HSE06-D3(BJ)//r2SCAN+rVV10 with a CCSD(T) cluster correction predicts that the etch step (*O)2SiF2 + HCl(g) + NH3(g) → (*O)SiClF2 + *OH + NH3(g) (HCl breaking the Si-O back bond, with NH3 as the proton's relay; once the site has reacted with 1 HF) on amorphous SiO2 surface with a coverage of 4.1 OH/nm² (at the Si that starts bonded to F at 1.57, F at 1.58, O at 1.60 and O at 1.61 Å, whose 1.61 Å bond breaks, 1.45 nm² cell) (remark: r2SCAN+rVV10 missed its lab check on barriers; a higher saddle may lie on the way; one patch of a glass that a learned potential made; one site of one small amorphous model; the product is barely a minimum; the saddle covers only a later part of the step; the saddle covers only part of the step; the surface is metastable, as it has a lower form) has a reverse barrier (from the adsorbed products) of 0.05 eV.